DFT results

Crystal & System & Functional & Closest C(ads)–Mo(surf) contact [Å] & Closest H(ads)–Mo(surf) contact [Å] & Longest carbon-carbon bond length in the adsorbate [Å] & C–H bond length in the adsorbate [Å] \\
\hline
1,3-CHD on Mo(110) with 3.6 preadsorbed PF3 per nm² & 1.12 nm² cell, chd: 1,3-cyclohexadiene & rev-vdW-DF2 & 2.19 & 2.02 & 1.54 & 1.16 \\